* aqueous cleavage of the Si-Cl bond of Si(OSiH3)3-Cl (a cluster model of SiO2 with leftover Cl) by HF, direct reaction in 1 M etchant without forming an adduct, 3 extra explicit solvent waters: LC-ωPBE-D3(BJ)/SMD//B3LYP-D4 (remark: this method missed its lab check) Gibbs energy of the reactant complex relative to the separated reactants (25 °C) 38.9 kJ/mol, Gibbs energy of the transition state relative to the separated reactants (Si-F forms, Si-Cl breaks and H transfer, 25 °C) 55.2 kJ/mol, Gibbs energy of the product complex relative to the separated reactants (25 °C) -14.1 kJ/mol